Calculated properties

optB88-vdW//rev-vdW-DF2 run on H₂O* → OH* + H* on Mo(321) already carrying 3.0 × 10¹⁴ (CH₃)₃CN/cm², in-plane cell area 1.67 nm² (remark: the same calculation in rev-vdW-DF2 missed its lab check on clean surfaces' barriers; the layer has a lower arrangement that the search missed; counts from the reactant's rearranged layer; the top may be too high, as its layer is in a higher form than the reactant's; the search may have missed a lower arrangement of the layer) finished: reverse Ea relative to isolated adsorbed products = 2.18 eV
r2SCAN+rVV10//rev-vdW-DF2 run on cleavage of Si₃H₈* into SiH₃SiH₂SiH₂* and H* on the (111) face of Ni/Si-terminated NiSi predosed with 1.3 iPr-amd per square nanometre, 1.54 nm² cell, iPr-amd: N,N'-diisopropylacetamidinate (remark: the same calculation in rev-vdW-DF2 missed its lab check on clean surfaces' barriers; getting through the layer probably has a higher barrier; the top lies below the separated reactants or products) finished: reverse Ea relative to isolated adsorbed products = 1.40 eV, transition-state energy relative to the gas-phase reactant = -0.67 eV
optB88-vdW//rev-vdW-DF2 run on HCOOH* → CHOH* + O* on Ru(0001) with 3.1 nm⁻² of preadsorbed N,N'-dimethylacetamidinate, 1.59 nm² cell, Me-amd: N,N'-dimethylacetamidinate (remark: the same calculation in rev-vdW-DF2 missed its lab check on clean surfaces' barriers; an adsorbed state may be short-lived) finished: reverse Ea relative to isolated adsorbed products = 1.38 eV
RPBE//rev-vdW-DF2 run on SiH₃CH₃(ads) → SiH₂CH₃(ads) + H(ads) on acac-precovered (2.6 nm⁻²) Co/Si-terminated CoSi(100), 1.56 nm² cell, acac: acetylacetonate (remark: the top lies below the separated reactants or products) finished: reverse Ea relative to isolated adsorbed products = -0.46 eV
r2SCAN+rVV10//rev-vdW-DF2 run on SiH₂Cl₂* → SiH₂Cl* + Cl* on the Si-terminated Mo₃Si(110) surface with 3.7 PF₃/nm² preadsorbed, in-plane cell area 1.35 nm² (remark: the same calculation in rev-vdW-DF2 missed its lab check on clean surfaces' barriers; the layer rearranges into a higher form than its reference, and a lower one may exist) finished: reverse Ea relative to isolated adsorbed products = 0.69 eV, transition-state energy relative to the gas-phase reactant = -0.40 eV, ΔETS relative to the clean surface (gas-phase reference for both) = 0.95 eV
optB88-vdW//rev-vdW-DF2 run on elementary step SiH₃CH₃* → SiH₂CH₃* + H* on RuSi(110) (CsCl structure, Ru/Si termination) precovered with 14.4 Si nm⁻², in-plane cell area 0.97 nm² (remark: the same calculation in rev-vdW-DF2 missed its lab check on clean surfaces' barriers; the surface itself rearranges) finished: reverse Ea relative to isolated adsorbed products = 1.34 eV
rev-vdW-DF2 run on O₃* → O₂* + O* on Rh(111) already carrying 9.9 × 10¹⁴ CO/cm², in-plane cell area 1.01 nm² (remark: this method missed its lab check on clean surfaces' barriers) finished: reverse Ea relative to isolated adsorbed products = 1.87 eV, transition-state energy relative to the gas-phase reactant = -2.09 eV
rev-vdW-DF2 run on reaction Ni(CH2CHCH2)(Cp)* → Ni(cyclo[CCHCHCHCH])(CH2CHCH2)* + H* on Al/Ni-terminated NiAl(110) precovered with 0.6 Ni(Cp) per nm², in-plane cell area 1.64 nm² (remark: this method missed its lab check on clean surfaces' barriers; an adsorbate's ring lies on the surface, and has nearly left its metal; DFT didn't follow the whole path) finished: reverse Ea relative to isolated adsorbed products = 1.52 eV
optB88-vdW//rev-vdW-DF2 run on dissociation of adsorbed Si₃H₈ into SiH₃SiHSiH₃* and H* on Ni-terminated δ-Ni₂Si(100) (lattice parameters b < a < c) bearing 5.7 Cl atoms per nm², in-plane cell area 1.05 nm² (remark: the same calculation in rev-vdW-DF2 missed its lab check on clean surfaces' barriers) finished: reverse Ea relative to isolated adsorbed products = 0.68 eV, transition-state energy relative to the gas-phase reactant = -1.07 eV, ΔETS relative to the clean surface (gas-phase reference for both) = 1.66 eV
optB88-vdW//rev-vdW-DF2 run on dissociation of SiH₃Cl* into SiH₃* and Cl* on the Si-terminated C54 TiSi₂(111) surface precovered with 5.9 I atoms/nm², in-plane cell area 1.36 nm² (remark: the same calculation in rev-vdW-DF2 missed its lab check on clean surfaces' barriers; the surface itself rearranges; the layer has a lower arrangement that the search missed; the path may rise further; only an estimate, as no saddle converged) finished: reverse Ea relative to isolated adsorbed products = 0.77 eV